Compound, Symmetry, Case, Theory, Remark, Result
the aqueous cleavage of the Ga-O bond of Ga(OH)2(H2O)-OGa(OH)2(H2O) (a cluster model of Ga2O3) by HF2⁻ with NH4⁺, -, "3 further explicit waters, etchant at 1 mol/L, its parts already together, a path on which the metal first binds the new group", LC-ωPBE-D3(BJ)/SMD//B3LYP-D4, "this method missed its lab check; includes the metal's uptake of water; the metal may hold too few waters; forms with a further bridge, which can be much lower, were left out", G(product complex) − G(separated reactants) at 25 °C -16.0 kJ/mol
unimolecular decomposition of SnCl4(OH2)(g) to SnCl3(OH2)(g) and Cl(g), -, -, B2GP-PLYP-D3(BJ)//ωB97X-D3(BJ), not checked against measurements, energy required to break the bond at T = 0 K 3.39 eV
"Ru growth on Ru(0001) by thermal ALD from dicarbonyl(cyclopentadienyl)(ethyl)ruthenium(II), O2 and H2 dosed in that order", -, "doses: 10 Pa for 2 s then 100 Pa for 10 s then 100 Pa for 10 s, with 5 s purges", a mean-field microkinetic model on r2SCAN+rVV10//rev-vdW-DF2 (worse than guessing on published processes), "this model missed its lab check; the model has no sink for the precursor's carbon, so any that stays limits growth; no growth of Ru, with solid RuO2 favoured; that may be false, as this functional puts deposition too far uphill", net Ru growth per cycle at 100 °C 0.00 atoms/nm²
individual Pd atom on a free-standing 1H-MoS2 monolayer in which O occupies one S site of the upper S plane, -, -, RPBE on r2SCAN+rVV10 geometries, the same calculation in r2SCAN+rVV10 missed its lab check, "binding energy at the most stable site, relative to the free atom (positive = bound) 1.55 eV; energy of the lowest-energy site referenced to the adatom on the pristine sheet -0.02 eV"
"substrate-free HfO2 film with a thickness of 6 cation layers, cut parallel to the (001) plane of the polar Pca21 crystal", -, "polar direction c, 1×2 lateral cell, positive face capped with 2 OH⁻ and negative face with 2 H⁺, 1 Ca atoms on the Hf sublattice and 1 vacant O site per 52 Å² cell, dopants confined to the outermost cation layer of the negative-polarity face", one-shot HSE06 on r2SCAN+rVV10 orbitals and geometries, the same calculation in r2SCAN+rVV10 missed its lab check, segregation energy from the film's middle (negative if favorable) -0.762 eV per Ca
gas-phase reaction TiCp2(OiPr)2 → TiCp2H(OiPr) + Me2CO, -, -, transition-state theory on r2SCAN-D4//PBE0-D3(BJ), not checked against measurements, base-10 logarithm of the high-pressure limiting rate constant (in s⁻¹) at 200 °C -8.4; base-10 logarithm of the high-pressure limiting rate constant (in s⁻¹) at 300 °C -4.7; base-10 logarithm of the high-pressure limiting rate constant (in s⁻¹) at 400 °C -2.0
the gas-phase protolysis Al(CH3)2Cl + CH3OH → Al(CH3O)(CH3)2 + HCl, -, -, collision-limit rate theory on PBE0-D3(BJ)//ωB97X-D3(BJ), "the same calculation in ωB97M-V missed its lab check on rates; no saddle was found, and the real rate may be far lower", upper bound on log10 k_HPL at 100 °C (k in cm³/molecule/s) -14.9; upper bound on log10 k_HPL at 200 °C (k in cm³/molecule/s) -13.9; upper bound on log10 k_HPL at 300 °C (k in cm³/molecule/s) -13.2; upper bound on log10 k_HPL at 400 °C (k in cm³/molecule/s) -12.7
InGaZnO4, P2/m, "P on O's site, with its cations ordered, on the O site with 2 Ga + 2 Zn neighbours at a mean 2.03 Å, net spin 1 μB at charge 0 and 0 μB at charge -1, in a metastable form at charge -1", HISS, one charge is never the lowest (negative U); this method missed its lab check, acceptor ionization energy (0/1-) 3.11 eV; (0/1-) thermodynamic transition level below the conduction band edge 0.94 eV